Computed values

- KNbO3 (space group P4mm): LDA calculated band gap 1.4 eV
- PrFeSiGe (space group Amm2, #38): PBEsol volume per atom 17 Å³ per atom
- RuRh4Ni5 (space group P3m1), +1.5% biaxial strain in the (0001) plane: PBEsol volume per atom 12 Å³ per atom
- cubic perovskite SrTaO$_3$, (110) biaxial strain, ε = +4.5%: r2SCAN electronic density of states near the Fermi level (within about 0.2 eV) 0.246 states/eV per atom, E(ε) − E(0) 46.07 meV per atom, average in-plane stress (σ$_{xx}$ + σ$_{yy}$)/2 (tensile > 0) 12.16 GPa